* (101̄0) hexagonal ordered Hf₀.₇₅Zr₀.₂₅ surface in #194: r2SCAN surface energy per unit area 1.96 J m⁻²
* Fe4Ni5 in I4/mmm, (109) surface: r2SCAN vacuum work function 4.91 eV
* (100) eta-carbide-type Pd₂Zr₄O surface: PBEsol surface energy per unit area 1.96 J m⁻²
* orthorhombic RuSi₂ in #64: PBEsol K_0 200 GPa